At the r2SCAN meta-GGA level, a 2D slab of In1 Sb1 Te3 (at the lattice parameters of BiSbTe3) (remark: doubtful) shows an IP of 5.15 eV.